Calculated properties

| compound | system | theory | remark | result |
|---|---|---|---|---|
| GaEt3 adsorbed on hydroxylated α-Al2O3(0001), with 15.3 bridging OH per nm² | undissociated, 0.73 molecules/nm² | HSE06-D3//r²SCAN+rVV10 | not checked against measurements | adsorption energy (negative if bound) -1.35 eV |
| Ru(EtCp)2 adsorbed on Ru(0001) precovered with 5.0 O per nm² | 1.59 nm² cell | r²SCAN+rVV10//rev-vdW-DF2 | the same calculation in rev-vdW-DF2 missed its lab check on clean surfaces | adsorption energy (negative if bound) -1.83 eV; change in adsorption energy from the clean surface (positive if weaker) 0.00 eV |
| HI adsorbed on α-cristobalite SiO2(101) with 2.4 OSiMe3 and 2.4 OH per nm² | coverage 0.61 per nm², intact | r²SCAN+rVV10 | not checked against measurements; one of several forms of this termination | adsorption energy (negative if bound) -0.36 eV |
| Pt(MeCp)Me3 adsorbed on bare Ir(111) | undissociated, 0.98 molecules/nm² | r²SCAN+rVV10 | this method missed its lab check | adsorption energy (negative if bound) -1.43 eV |